First-principles data

trigonal ScInAl$_2$O$_6$ [P-3m1], under 6 GPa pressure / PET-MAD-S 1.6 (machine-learned potential) / V/N: 10.3 Å³/atom
orthorhombic Sm$_3$NiSi$_2$ [Pnma] / DFT (PBE) / V/N: 23.2 Å³/atom